First-principles data

## SiO$_{2}$ in the amorphous state, reaction Si-O + NH3 → Si-NH2 + H-O of one molecule with one Si-O bond, at one 1.63 Å bond picked as typical, with the attacked Si bonded to 4 O, and the leaving O to 2 Si at an angle of 126° to the bond
r2SCAN on r2SCAN+rVV10 geometries results
remark: barely checked against measurements; a learned potential made the glass; probably about 0.2 eV too low, to judge by coupled cluster on molecules
E(TS) − E(free molecule) − E(empty glass): 1.95 eV